Calculated properties

O dangling bond (backed by one Si) with added CH3 near the interface of SiO2 on the polar faces of 4H-SiC, 3.3 Å into the amorphous SiO$_{2}$ from interface 1, the Si face (0001) of 4H-SiC against SiO$_{2}$ by HSE (remark: one site in one model) => net spin moment of the cell at charge +2 0.00 μB
Fe on Ga's site with added H near the interface of amorphous SiO2 on amorphous InGaZnO4, 2.6 Å into the amorphous InGaZnO4 from interface 1 by HSE (remark: one site in one model) => net spin moment of the cell at charge 0 4 μB, maximum on-site spin moment from Hirshfeld partitioning, on Fe, charge state 0 3.60 μB
interstitial N near the interface of SiO2 on Si3N4, 3.1 Å into the amorphous Si3N4 from interface 1, bonded to 1 N + 2 Si at charge +1, bonded to 3 Si at charge -3 by HSE (remark: one site in one model) => net spin moment of the cell at charge -3 0.00 μB, d$_{min}$ of the N atom (bond to Si, q = -3) 1.660 Å, net atomic charge on the N atom from IAO population analysis, charge state -3 -1.12 e
nitrogen–oxygen-vacancy complex in the vicinity of the Si(001)–Si$_{4}$O$_{5}$N$_{2}$ interface, 0.3 Å from interface 1 on the amorphous Si$_{4}$O$_{5}$N$_{2}$ side by HSE (remark: one site in one model) => net spin moment of the cell at charge 0 1 μB, d$_{min}$ of the N atom (bond to Si, q = 0) 1.660 Å, net atomic charge on the N atom from IAO population analysis, charge state 0 -0.92 e, maximum on-site spin moment from Hirshfeld partitioning, on N, charge state 0 0.48 μB
an O vacancy with added F near the interface of GeO2 on Ge(001), 0.4 Å into the amorphous GeO2 from interface 1 by HSE (remark: one site in one model) => net spin moment of the cell at charge 0 1 μB, d$_{min}$ of the F atom (bond to Ge, q = 0) 1.772 Å, net atomic charge on the F atom from IAO population analysis, charge state 0 -0.54 e, maximum on-site spin moment from Hirshfeld partitioning, on Ge, charge state 0 0.44 μB
C on N's site with added H near the interface of Al2O3 on GaN(0001), 1.5 Å deep in GaN, interface 1, Ga-face (0001) GaN/Al$_{2}$O$_{3}$ by HSE (remark: one site in one model; its depth differs with its charge) => net spin moment of the cell at charge +4 0.00 μB
O dangling bond (backed by one Si) with added H near the interface of SiO2 on Si(111) (model 2), 0.7 Å from interface 2 on the amorphous SiO$_{2}$ side by HSE (remark: one site in one model) => net spin moment of the cell at charge 0 0.00 μB
B on Si's site with added H near the interface of pseudomorphic Si0.75Ge0.25 on Si(001), d$_{int}$ = 3.4 Å (in Si$_{0.75}$Ge$_{0.25}$, from interface #1) by HSE (remark: one site in one model; the passivant doesn't stay bonded at the defect) => net spin moment of the cell at charge -2 0.00 μB
oxygen interstitial (O_i) in the vicinity of the monolayer WSe$_{2}$/a-HfO$_{2}$ interface, 0.2 Å into the monolayer WSe2 from interface 1, bonded to 1 Hf + 1 Se at charge 0, bonded to 3 Hf at charge -2 by HSE06+D3(BJ) (remark: one site in one model) => net spin moment of the cell at charge -1 1 μB, d$_{min}$ of the O atom (bond to Se, q = -1) 1.856 Å, net atomic charge on the O atom from IAO population analysis, charge state -1 -0.79 e, maximum on-site spin moment from Hirshfeld partitioning, on W, charge state -1 0.36 μB
O vacancy close to the Ge(001)/HfO$_{2}$ interface, 0.2 Å into the amorphous HfO2 from interface 2, the lower (001) face of Ge against HfO2, at a site bonded to 2 Ge + 1 Hf by HSE (remark: one site in one model) => net spin moment of the cell at charge +2 2 μB, closest Ge···Hf approach across the vacancy at charge state +2 3.60 Å, maximum on-site spin moment from Hirshfeld partitioning, on Ge, charge state +2 0.49 μB
threefold-coordinated Si site (two Si neighbors, one O neighbor) with F added to its dangling bond near the HfSiO$_{4}$/Si(001) boundary, 0.6 Å deep in Si, interface 2, bottom Si(001)/HfSiO$_{4}$ interface by HSE (remark: one site in one model) => net spin moment of the cell at charge 0 0.00 μB, d$_{min}$ of the F atom (bond to Si, q = 0) 1.601 Å, net atomic charge on the F atom from IAO population analysis, charge state 0 -0.54 e
interstitial H near the orthorhombic HfO$_{2}$(100)/amorphous SiO$_{2}$ interface, d = 6.4 Å from interface 1 into a-SiO$_{2}$, bonding: 1 O (q = +1), 1 Si (q = -1) by HSE (remark: one site in one model; its depth differs with its charge) => net spin moment of the cell at charge -1 0.00 μB, d$_{min}$ of the H atom (bond to Si, q = -1) 1.491 Å, net atomic charge on the H atom from IAO population analysis, charge state -1 -0.23 e
Ge-for-Ga substitution at a Ga dangling bond with three N back-bonds near the interface of SiO$_{2}$ on polar Al$_{0.25}$Ga$_{0.75}$N surfaces, in Al$_{0.25}$Ga$_{0.75}$N, 0.6 Å from the metal-polar Al$_{0.25}$Ga$_{0.75}$N(0001)/SiO$_{2}$ interface (no. 1) by HSE (remark: one site in one model) => net spin moment of the cell at charge 0 0.00 μB, d$_{min}$ of the Ge atom (bond to N, q = 0) 2.058 Å, net atomic charge on the Ge atom from IAO population analysis, charge state 0 0.67 e
SiO$_{2}$ on Si$_{0.75}$Ge$_{0.25}$(001) coherently strained to Si, Si dangling bond (backed by two Si and one Ge, a model of the Pb1 centre) with added NH2 near the interface, d$_{int}$ = 1.0 Å (in Si$_{0.75}$Ge$_{0.25}$, from interface #1) by HSE (remark: one site in one model; the passivant also bonds to other atoms; its depth differs with its charge) => net spin moment of the cell at charge 0 0.00 μB
Al_Si near the Si$_{3}$N$_{4}$/Al$_{0.25}$Ga$_{0.75}$N polar-face interfaces, 0.8 Å into the amorphous Si3N4 from interface 2, the N face, (000-1), of Al0.25Ga0.75N against Si3N4, at a site bonded to 4 N by HSE (remark: one site in one model) => net spin moment of the cell at charge 0 1 μB, d$_{min}$ of the Al atom (bond to N, q = 0) 1.770 Å, net atomic charge on the Al atom from IAO population analysis, charge state 0 1.06 e, maximum on-site spin moment from Hirshfeld partitioning, on N, charge state 0 0.67 μB
substitutional Zr on the Si site near the interface of orthorhombic Hf$_{0.5}$Zr$_{0.5}$O$_{2}$(100) on amorphous SiO$_{2}$, interface 1, depth 1.1 Å into a-SiO$_{2}$, 4 oxygen neighbors by HSE (remark: one site in one model) => net spin moment of the cell at charge +2 0.00 μB, d$_{min}$ of the Zr atom (bond to O, q = +2) 1.803 Å, net atomic charge on the Zr atom from IAO population analysis, charge state +2 1.66 e
a-SiOₓ, x = 1.5, with a single Rh interstitial, +1 charge state, average over supercells by r²SCAN (remark: the glass is a bond-switching model) => total spin moment at the initial state (IS) of the hop 0.0 μB, nearest-neighbor distance of Rh in the initial state of migration 2.17 Å, host strain energy at the start of the migration path 5.10 eV
regular As-As bond with an added H atom near the Al$_{2}$O$_{3}$/As-terminated In$_{0.5}$Ga$_{0.5}$As(001) interface, bottom As-terminated (001) In$_{0.5}$Ga$_{0.5}$As/Al$_{2}$O$_{3}$ interface #2, site 1.2 Å into In$_{0.5}$Ga$_{0.5}$As by HSE (remark: one site in one model; the passivant doesn't stay bonded at the defect) => net spin moment of the cell at charge +2 1 μB, d$_{min}$ of the H atom (bond to O, q = +2) 0.968 Å, net atomic charge on the H atom from IAO population analysis, charge state +2 0.40 e, maximum on-site spin moment from Hirshfeld partitioning, on As, charge state +2 0.68 μB
an O vacancy with added NH near the interface of amorphous Al2O3 on amorphous SiO2, 1.2 Å into the amorphous Al2O3 from interface 1 by HSE (remark: one site in one model; the passivant doesn't stay bonded at the defect; the defect moves or rebonds away from this site) => net spin moment of the cell at charge +6 0.00 μB
regular As-As bond with an added O atom near the Al$_{2}$O$_{3}$/As-terminated GaAs(001) interface, in the GaAs, 1.0 Å away from interface 1 with Al$_{2}$O$_{3}$, top (001) face, arsenic termination by HSE (remark: one site in one model; the passivant doesn't stay bonded at the defect; the defect moves or rebonds away from this site) => net spin moment of the cell at charge +2 0.00 μB, d$_{min}$ of the O atom (bond to Al, q = +2) 1.703 Å, net atomic charge on the O atom from IAO population analysis, charge state +2 -0.89 e
Sb-for-Si substitution at a Si dangling bond with three N back-bonds near the interface of Si$_{3}$N$_{4}$ on polar GaN surfaces, 5.1 Å deep in a-Si$_{3}$N$_{4}$ on N-face GaN (000$\bar{1}$), interface 2 by HSE (remark: one site in one model) => net spin moment of the cell at charge 0 0.00 μB, d$_{min}$ of the Sb atom (bond to N, q = 0) 1.991 Å, net atomic charge on the Sb atom from IAO population analysis, charge state 0 1.25 e
missing O atom with F added, near the boundary of amorphous La$_{2}$O$_{3}$ on amorphous SiO$_{2}$, 6.1 Å from interface 1 on the amorphous La$_{2}$O$_{3}$ side by HSE (remark: one site in one model) => net spin moment of the cell at charge +1 0.00 μB, d$_{min}$ of the F atom (bond to La, q = +1) 2.488 Å, net atomic charge on the F atom from IAO population analysis, charge state +1 -0.54 e
aluminum substituting for hafnium near the interface of amorphous HfO$_{2}$ on amorphous InGaZn$_{4}$O$_{7}$, interface 1, depth 1.0 Å into a-HfO$_{2}$, 5 oxygen neighbors by HSE (remark: one site in one model) => net spin moment of the cell at charge +1 0.00 μB, d$_{min}$ of the Al atom (bond to O, q = +1) 1.792 Å, net atomic charge on the Al atom from IAO population analysis, charge state +1 1.17 e
(V_N + 2H) defect near the interface of Si$_{3}$N$_{4}$ with the Si(001) substrate, 3.7 Å from interface 1 on the amorphous Si$_{3}$N$_{4}$ side by HSE (remark: one site in one model; the defect moves or rebonds away from this site) => net spin moment of the cell at charge -1 0.00 μB